When orthorhombic SrAu₆Bi₂ (Immm) is calculated with DFT (r2SCAN), the Au 5d electron count per atom (filled states) is 9.8, the centre of gravity of the occupied Au 5d states with respect to the Fermi energy is -4.27 eV, the Bi 6s electron count per atom (filled states) is 1.9, the centre of gravity of the occupied Bi 6s states with respect to the Fermi energy is -10.99 eV, the Bi 6p electron count per atom (filled states) is 3.4 and the centre of gravity of the occupied Bi 6p states with respect to the Fermi energy is -3.32 eV.
We ran DFT (r2SCAN) on trigonal Ra₃In₂UO₉ (P3̄m1) and found that its principal component of the electric field gradient at the indium site is 1.65 ×10²¹ V/m², its EFG asymmetry parameter η at the In site is 0.00, its magnitude of e²qQ/h at the In site is 30.9 MHz, its highest nuclear quadrupole resonance frequency of indium is 5.14 MHz, its principal component of the electric field gradient at the uranium site is 3.47 ×10²¹ V/m² and its EFG asymmetry parameter η at the U site is 0.00.
We ran r2SCAN+rVV10 on triclinic C₈H₇CdFO₆ (P1̄) and found that its average Bader charge of Cd is 1.43 e, its average Bader charge of H is 0.40 e, its average Bader charge of C is 0.49 e, its average Bader charge of O is -1.25 e and its average Bader charge of F is -0.69 e.
We ran DFT (r2SCAN) on Nb12Sn3As (Pmmm) and found that its volume per atom is 18.2 A^3/atom.
We ran r2SCAN with spin–orbit coupling on orthorhombic Rb₂Zn₃Se₄ (Ibam) and found that its valence-band Δ_SO is 0.36 eV, its valence-band spin splitting Δ_v is 0.00 meV, its valence-band spin-splitting constant is 0.00 eV Å, its spin-orbit-induced spin splitting in the conduction band is 0.00 meV and its CB spin-splitting coefficient α is 0.00 eV Å.
We ran r2SCAN+rVV10 on tetragonal RbPbInCl₄ (I4mm) and found that its distance to the convex hull is 127 meV/atom, its cohesive energy is 3.17 eV/atom, its density ρ is 3.64 g/cc and its SOC-corrected formation energy is -1.430 eV/atom.
We ran r2SCAN+U on monoclinic RbPb₂UBr₈ (P2/m) and found that its [101] hole mass is 1.1 m_e.
When cubic Mn₂Al₃Si (Fd3̄m) is calculated with DFT (r2SCAN), the volume per atom is 13.8 A^3/atom.
When hexagonal Hf₂PtAl₃ (P6₃/mmc) is calculated with DFT (r2SCAN), the formation energy per atom is -0.82 eV/atom.
When monoclinic TiPd₈Sn₂ (C2/m) is calculated with DFT (r2SCAN), the interband ε_2 at 0.5 eV is 99, the interband ε_2 at 0.75 eV is 61, the interband ε_2 at 1 eV is 33, the interband ε_2 at 1.25 eV is 28, the interband ε_2 at 1.5 eV is 34 and the interband ε_2 at 2 eV is 31.
We ran DFT (r2SCAN) on cubic RhPdAgSn (F4̄3m) and found that its interband ε_2 at 3 eV is 8.7 and its interband ε_2 at 5 eV is 5.8.
When KTP-type KSnO(AsO₄) is calculated with hybrid DFT (HSE06), the calculated band gap is 4.27 eV.
When orthorhombic GaVO₄ (gallium vanadate) (Cmcm) is calculated with DFT (r2SCAN), the electron DOS effective mass is 9.7 m_e, the N_C (300 K) is 7.5e+20 cm^-3, the ΔE to next CB is 0.00 eV, the hole effective mass is 1.9 m_e, the hole DOS effective mass is 2.0 m_e and the valence band effective density of states N_v at 300 K is 7.1e+19 cm^-3.
We ran DFT (r2SCAN) on triclinic InGa₇O₁₂ (P1̄) and found that its m_h* at 4° from [11̄1] is 2.2 m_e, its m_h* at 17° from [111̄] is 8.5 m_e and its m_h* at 17° from [11̄1̄] is 16 m_e.
We ran DFT (r2SCAN) on trigonal Ti₅Fe₇ (P3̄m1) and found that its ρ × λ (worst axis) is 17.3 ×10⁻¹⁶ Ω m² and its transport spin polarisation is 16 %.
When NaCuGaF6 (C2/c) is calculated with r2SCAN+U, the average atomic basin volume of sodium from Bader analysis is 8.4 Å³, the average atomic basin volume of copper from Bader analysis is 8.9 Å³, the average atomic basin volume of gallium from Bader analysis is 6.5 Å³ and the average atomic basin volume of fluorine from Bader analysis is 14.7 Å³.